First-principles data

A Sc-on-Cu substitution (site 1 of 2) in famatinite-type Cu3AsSe4 (1 in 12) was studied in HSE (remark: doubtful: it includes the strain energy of another functional's geometry), where its substitutional energy equals -2.30 eV.
A Zn-on-Be substitution in BeHgS2 in I-42d (1 in 8) was studied in PET-OMat-S (machine-learned potential), where its substitutional energy equals 0.54 eV.
Sb substituting for Te (next to 2 In, 1 La and 3 Sr) in Sr2LaInTe4 in P2/m (1 in 16) was studied in GGA-PBEsol, where its substitutional energy equals 1.49 eV.
A Sb-on-Mn substitution in τ-MnAl (1 in 16) was studied in r²SCAN+rVV10, where its substitutional energy equals 2.32 eV.
A Sb-on-Te substitution (site 2 of 2) in Pt2SSe2Te in Pm (1 in 4) was studied in r²SCAN+D3(BJ), where its substitutional energy equals 0.03 eV.
An As-on-Se substitution (next to 6 Pb) in Pb3SnS2Se2 in Pmm2 (1 in 8) was studied in TM (remark: doubtful: it includes the strain energy of another functional's geometry), where its substitutional energy equals 1.51 eV.
Within HSE, As substituting for P in RbPS3 in Immm (1 in 8) (remark: doubtful: it includes the strain energy of another functional's geometry) is found to have a substitutional energy of 1.16 eV.
Within GGA-PBEsol, a Pt-on-Au substitution (site 1 of 3) in Ba3Au4 in R-3 (1 in 16) is found to have a substitutional energy of -0.15 eV.
A Hf-on-Sr substitution in SrPdZnGa in R3m (1 in 8) was studied in MACE-MPA-0 (machine-learned potential), where its substitutional energy equals 1.75 eV.
A Sn-on-Bi substitution in La3CoBi in I4/mcm (1 in 6) was studied in TM (remark: doubtful: it includes the strain energy of another functional's geometry), where its substitutional energy equals 0.16 eV.
S substituting for O in La4O in R-3m (1 in 7) was studied in r²SCAN, where its substitutional energy equals 1.57 eV.
Within SevenNet-0 (machine-learned potential), a Ru-on-Fe substitution in FePt6Cu in P4/mmm (1 in 4) is found to have a substitutional energy of 1.04 eV.
Within PET-OMAD-S (machine-learned potential), Ga substituting for Hg in HgZn3Te4 in Pmn21 (1 in 4) is found to have a substitutional energy of -0.04 eV.
A Ge-on-Al substitution (8-fold site) in HfNi4Al3 in R-3m (1 in 12) was studied in AM05 (remark: doubtful: it includes the strain energy of another functional's geometry), where its substitutional energy equals 0.95 eV.
Within r²SCAN, a Ge-on-C substitution (next to 3 Si and 1 Ti) in NbTi2SiC4 in P3m1 (1 in 16) is found to have a substitutional energy of 1.59 eV.
Within GGA-PBEsol, Mg substituting for In in Th2Pd2In in P4/mbm (1 in 6) is found to have a substitutional energy of 0.67 eV.